Calculated properties

a freestanding (100)-oriented tetragonal HfO2 (P42/nmc) thin film with a thickness of 8 cation layers (indexed with a = 3.6 Å, b = 3.6 Å, c = 5.2 Å, 1 × (O → 2 F) per 37 Å² surface cell on each side) was studied in r2SCAN+rVV10 (remark: the same calculation in HSE06 missed its lab check; it may have no barrier to the lower form; only metastable; the k-mesh can miss a band edge), where its bulk-referenced ionization potential on the side with the higher vacuum level equals 9.27 eV and its bulk-referenced ionization potential on the side with the lower vacuum level equals 8.64 eV. an unsupported (101) nanosheet comprising 8 cationic layers of m-ZrO2 (P21/c) (nothing adsorbed on either face) was studied in one-shot HSE06 on r2SCAN+rVV10 orbitals and geometries (remark: this method missed its lab check; the k-mesh can miss a band edge), where its ionisation energy I from bulk Ev (mean of top and bottom faces) equals 6.94 eV. Within r2SCAN+rVV10, a substrate-free Hf0.5Zr0.5O2 film with a thickness of 6 cation layers, cut parallel to the (100) plane of the polar Pca21 crystal ([001] polar axis, Hf and Zr on alternating atomic planes, H2O adsorbed on both surfaces at 3 per 26 Å² each) (remark: not checked against measurements; some molecules are loosely bound and turn easily; sensitive to the arrangement of H; the k-mesh can miss a band edge) is found to have an ionization energy I at the face with positive polarization charge of 5.36 eV, an ionization potential of the negatively polarized surface of 6.66 eV, an electron affinity of the positive polar surface of 0.74 eV, an EA of the negatively polarized surface of 2.04 eV and a theoretical energy gap (counting any surface states) of 4.61 eV.